Q: What does DFT-r2SCAN give for the MgRu2W (111) surface [Fm-3m] (Mg-terminated, with Ru beneath)?
A: The vacuum work function is 3.66 eV.